Computed values

With r2SCAN meta-GGA, we obtain for BaIr2In9 [P6/mmm] a bulk resistivity times mean free path along the axis where the product is largest of 49.3 ×10⁻¹⁶ Ω m².

Calculations on GaNi<sub>2</sub>LaSi [P4/nmm, #129] with r2SCAN meta-GGA yield a bulk resistivity times mean free path along the axis where the product is largest of 20.6 ×10⁻¹⁶ Ω m².